Simulation summary

We ran RPBE on Hf replacing Si in orthorhombic titanium disilicide (TiSi2) in #70 (cell axes in order of increasing length a, b, c) (remark: not checked against measurements) and found that its formation energy relative to the most stable Hf site in the extreme Ti-rich limit, where a native defect has zero formation energy is 0.14 eV, its formation energy relative to the most stable Hf site in the extreme Si-rich limit, where a native defect has zero formation energy is 5.19 eV and its relative formation energy of Hf (most stable site = 0) at chemical potentials midway between the two limits is 2.67 eV.